Calculated properties

formula; system; functional; remark; mean I-Nb ICOHP (added I bonded to 3 Nb) [eV]; mean I-Nb bond order ICOBI (added I bonded to 3 Nb)
initially clean Nb(110) after adsorption of 6.5 I atoms per nm²; periodic surface cell, 0.92 nm² in area; r2SCAN+rVV10; from a provisional projection; -1.97; 0.36